Computed values

| crystal | system | theory | remark | nuclear quadrupole coupling constant C_Q of ¹⁷O [MHz] |
|---|---|---|---|---|
| amorphous form of InGaZnO₄ | O atom (bonded to 2 In and 2 Ga; 3.79 Å from the defect) at interstitial H (charge -1; as a hydroxyl; nearest metals Ga at 2.4 Å, Zn at 2.7 Å, In at 2.7 Å, Ga at 2.9 Å and Ga at 3.0 Å) | LAK on r²SCAN geometries | such values missed their lab check; a learned potential made the glass; metals trap two of the electrons, and in HSE06 such forms are almost never as stable as charge +1; includes a lasting rearrangement of the glass | 2.68 |